- FeAlGe (P4/nmm): r2SCAN meta-GGA calculated bandgap 0.00 eV
- ZnCd₃Se₃Te (Pm, #6): HSE06 hybrid DFT calculated bandgap 1.61 eV
- C15H10O2 (P-1): r2SCAN0 calculated bandgap 3.25 eV
- GaCoVRu (F4̄3m, #216): DFT-LDA calculated bandgap 0.00 eV
- RbCaVI2Cl4 (C2), spins alternating (110) planes: r2SCAN meta-GGA calculated bandgap 0.92 eV
- InAlS2 (Cm), on the lattice of InAlSe2: sX-LDA calculated bandgap 1.70 eV
- AgAuZnSiS4 (I-4), +1% biaxial strain in the (001) plane: BLYP calculated bandgap 0.80 eV
- Co₈P₈Te₅Se₃ (P1, #1): HSE06 hybrid DFT calculated bandgap 1.07 eV
- Zr₄O₄TeS₃ (I4mm, #107): HSE06+D3(BJ) calculated bandgap 1.75 eV
- PbTlBr₃ (Pnma, #62): HSE06 hybrid DFT calculated bandgap 3.41 eV
- Ta2V3Rh (R-3m): HSE06 hybrid DFT calculated bandgap 0.00 eV
- Co₆TaHf₂Sc₃ (Cmmm, #65): HSE06 hybrid DFT calculated bandgap 0.00 eV
- Pb₃STeSe (C2/m, #12), +2.4% biaxial strain in the (100) plane, other dimensions held: r2SCAN meta-GGA calculated bandgap 0.77 eV
- Cu₆Al (C2/m, #12): r2SCAN meta-GGA calculated bandgap 0.00 eV
- Ni₂LaCaSi₄ (Amm2, #38): r2SCAN meta-GGA calculated bandgap 0.00 eV
- SeO2 (P42/mbc): r2SCAN+D3(BJ) calculated bandgap 3.97 eV